* Ge5Te6 (R-3m), +2% (0001) biaxial strain: rSCAN near-Fermi-level density of states (DOS, window half-width ≈ 0.4 eV) 0.469 states/eV per atom
* ZnCrF6 (R-3): r²SCAN-L calculated band gap 0.35 eV
* silver aluminate (Pna21), -0.5% (001) biaxial strain: HSE06 strong-absorption onset (α = 10 μm⁻¹) 4.999 eV, 589 nm reflectivity 9.397 %, refractive index n (λ = 589 nm) 1.884, extinction coefficient at 589 nm 0.000, refractive index n (λ = 193 nm) 2.106, extinction coefficient at 193 nm 0.476
* TiCo8 (I4/mmm): mBEEF (remark: doubtful) magnetic moment 1.34 μB per atom